At the HSE06+D3 level, hexagonal NbCo3 (space group P63mc) shows a cell volume per atom of 12.6 Å³/atom.